DFT results

tetragonal WPt3Cu2 (P4/mmm, No. 123), (110)-oriented surface, slab thickness = 7.8 Å
functional: DFT (LDA)
density of states N(E) averaged over approximately E_F ± 0.2 eV: 0.693 states/eV per atom

monoclinic Ca2Pd2Ga (C2/c, No. 15), (100)-oriented surface, slab thickness = 9.5 Å
functional: DFT (r2SCAN)
density of states N(E) averaged over approximately E_F ± 0.2 eV: 0.456 states/eV per atom

tetragonal Ti2Au (I4/mmm, No. 139), (001)-oriented surface, slab thickness = 22.3 Å
functional: DFT-PBEsol
density of states N(E) averaged over approximately E_F ± 0.2 eV: 1.038 states/eV per atom

tetragonal NbRh4Al5 (P4/mmm, No. 123)
functional: DFT-PBEsol
density of states N(E) averaged over approximately E_F ± 0.2 eV: 0.310 states/eV per atom
polycrystalline shear modulus in the Voigt-Reuss-Hill approximation: 103.3 GPa
polycrystalline Young's modulus (Hill): 263.5 GPa
C11: 336.0 GPa
C12: 121.1 GPa
C13: 143.2 GPa

SrCa2Zn2, (100) film, about 9 Å thick (on the ordered crystal's own axes), with Ba for the outermost Ca
functional: DFT-PBEsol
remark: doubtful
density of states N(E) averaged over approximately E_F ± 0.2 eV: 1.029 states/eV per atom

monoclinic RhAuGa3 (C2/m, No. 12)
functional: hybrid DFT (HSE06)
density of states N(E) averaged over approximately E_F ± 0.2 eV: 0.270 states/eV per atom

orthorhombic MoRh2 (Pnma, No. 62), (001)-oriented surface, slab thickness = 16.4 Å
functional: HISS
density of states N(E) averaged over approximately E_F ± 0.2 eV: 0.449 states/eV per atom

rhombohedral CoPt2Al4 (R-3m, No. 166), (0001)-oriented surface, slab thickness = 20.3 Å
functional: DFT (LDA)
remark: doubtful: the average over energy may be far from the value at the Fermi level itself, and can even change the other way
density of states N(E) averaged over approximately E_F ± 0.2 eV: 0.168 states/eV per atom

tetragonal Hf4VN4 (I4/m, No. 87), (100)-oriented surface, slab thickness = 13.8 Å
functional: DFT (r2SCAN)
density of states N(E) averaged over approximately E_F ± 0.2 eV: 0.434 states/eV per atom

tetragonal BaAgGaGe2 (I-4m2, No. 119)
functional: TM
density of states N(E) averaged over approximately E_F ± 0.2 eV: 0.288 states/eV per atom

Zr2VC (P63/mmc), (11-20) surface, 6.4 Å film
functional: DFT (r2SCAN)
remark: doubtful
density of states N(E) averaged over approximately E_F ± 0.2 eV: 0.597 states/eV per atom
degree of spin polarisation around E_F: 28.66 %
largest atomic spin magnetic moment: 2.560 μ_B

FeCoSi, (010) slab, around 7 angstroms thick, outermost cobalt swapped out for rhodium
functional: DFT-PBEsol
density of states N(E) averaged over approximately E_F ± 0.2 eV: 0.824 states/eV per atom
degree of spin polarisation around E_F: -28.75 %
largest atomic spin magnetic moment: 2.489 μ_B

tetragonal MnFe2CoPt2 (P4mm, No. 99), (110)-oriented surface, slab thickness = 7.4 Å
functional: rMS-RPBEl
remark: doubtful
density of states N(E) averaged over approximately E_F ± 0.2 eV: 0.869 states/eV per atom
degree of spin polarisation around E_F: -33.62 %
largest atomic spin magnetic moment: 3.687 μ_B

monoclinic Ta2W3S8Se2 (Cm, No. 8), nanosheet, 2-layer slab
functional: DFT (r2SCAN)
density of states N(E) averaged over approximately E_F ± 0.2 eV: 0.241 states/eV per atom

MgNi5P2 (Immm), (010) surface, 6.4 Å film
functional: DFT-PBEsol
density of states N(E) averaged over approximately E_F ± 0.2 eV: 0.897 states/eV per atom

Mg3Y3Zn2Al (P-62m), (10-10) surface, 19.7 Å film
functional: DFT (r2SCAN)
density of states N(E) averaged over approximately E_F ± 0.2 eV: 0.706 states/eV per atom

tetragonal Ti4MnRh3 (P4/mmm, No. 123), (110)-oriented surface, slab thickness = 8.4 Å
functional: hybrid DFT (HSE06)
density of states N(E) averaged over approximately E_F ± 0.2 eV: 0.474 states/eV per atom

Nb2Co3Sn (P63/mmc), (10-10) surface, 4.3 Å film
functional: DFT-PBEsol
density of states N(E) averaged over approximately E_F ± 0.2 eV: 1.459 states/eV per atom
largest atomic spin magnetic moment: 0.757 μ_B

tetragonal ThNiSi (I4_1md, No. 109), (110)-oriented surface, slab thickness = 10.0 Å
functional: MS-PBEl
density of states N(E) averaged over approximately E_F ± 0.2 eV: 0.932 states/eV per atom

tetragonal SmRh2Ge2 (I4/mmm, No. 139), (100)-oriented surface, slab thickness = 4.1 Å
functional: HISS
density of states N(E) averaged over approximately E_F ± 0.2 eV: 0.460 states/eV per atom
degree of spin polarisation around E_F: 7.83 %
largest atomic spin magnetic moment: 5.879 μ_B

SrAu2Al2, (100) film, about 9 Å thick (on the ordered crystal's own axes)
functional: DFT-PBEsol
density of states N(E) averaged over approximately E_F ± 0.2 eV: 0.590 states/eV per atom

tetragonal SrMg2Rh2 (P4/mbm, No. 127), (100)-oriented surface, slab thickness = 3.9 Å
functional: hybrid DFT (HSE06)
density of states N(E) averaged over approximately E_F ± 0.2 eV: 0.275 states/eV per atom

orthorhombic Mn3P (Cmcm, No. 63)
functional: DFT-PBEsol
remark: not the ground state
density of states N(E) averaged over approximately E_F ± 0.2 eV: 0.888 states/eV per atom
degree of spin polarisation around E_F: -19.93 %
largest atomic spin magnetic moment: 1.764 μ_B

cubic VCrFe2 (F-43m, No. 216), (110)-oriented surface, slab thickness = 4.0 Å
functional: DFT (r2SCAN)
remark: doubtful
density of states N(E) averaged over approximately E_F ± 0.2 eV: 0.922 states/eV per atom
degree of spin polarisation around E_F: -30.88 %
largest atomic spin magnetic moment: 2.429 μ_B

V7Mo2 (C2/m), (100) surface, 4.5 Å film
functional: DFT-PBEsol
density of states N(E) averaged over approximately E_F ± 0.2 eV: 1.226 states/eV per atom

trigonal PdAu3Sn6 (P3m1, No. 156), (11-20)-oriented surface, slab thickness = 4.5 Å
functional: hybrid DFT (HSE06)
density of states N(E) averaged over approximately E_F ± 0.2 eV: 0.466 states/eV per atom

Ta2CN (P-6m2), (11-20) surface, 5.9 Å film
functional: r2SCAN+SOC
density of states N(E) averaged over approximately E_F ± 0.2 eV: 0.548 states/eV per atom

monoclinic In2Te (C2/m, No. 12), (010)-oriented surface, slab thickness = 10.9 Å
functional: hybrid DFT (HSE06)
density of states N(E) averaged over approximately E_F ± 0.2 eV: 0.283 states/eV per atom

Sc2Pt2Ga, (100) slab, thickness ≈ 8 Å, indices referred to the ordered cell
functional: DFT (r2SCAN)
density of states N(E) averaged over approximately E_F ± 0.2 eV: 0.666 states/eV per atom

HfTi2Al2, (100) slab, around 7 Å in thickness, indices relative to the ordered structure's axes, outermost Al exchanged for Mg
functional: hybrid DFT (HSE06)
remark: doubtful
density of states N(E) averaged over approximately E_F ± 0.2 eV: 0.573 states/eV per atom

orthorhombic MoCoP (Pnma, No. 62), (100)-oriented surface, slab thickness = 5.7 Å
functional: DFT-PBEsol
density of states N(E) averaged over approximately E_F ± 0.2 eV: 1.046 states/eV per atom

cubic Cs2TcBr6 (Fm-3m, No. 225), (110)-oriented surface, slab thickness = 3.7 Å
functional: DFT-PBEsol
density of states N(E) averaged over approximately E_F ± 0.2 eV: 1.774 states/eV per atom